Simulation summary

When the V(Sb)[0] defect in NbZrSb in Pnma (vs. pure elements, 24 atoms/cell) is calculated with optB88-vdW (remark: doubtful: it includes the strain energy of another functional's geometry), the formation energy is 3.53 eV.
When the V(Cr)[0] defect (site 2 of 2) in HfCr2CaO6 in R3 (supercell size: 40 atoms) is calculated with DFT (r2SCAN), the net spin moment of the cell is 0.000 μB and the largest spin moment on one atom is 2.487 μB.